Task: estimate the LDA result for a neutral F vacancy (site 6 of 6) in AuSb2F12 [P-1] (30-atom simulation cell, with respect to the elemental phases) (remark: doubtful: it includes the strain energy of another functional's geometry).
Answer: defect formation energy 2.8 eV

Task: estimate the r2SCAN result for a neutral Ra vacancy in NbVRa2O6 [Fm-3m] (30-atom simulation cell, with respect to the elemental phases) (remark: not the ground state).
Answer: defect formation energy 5.4 eV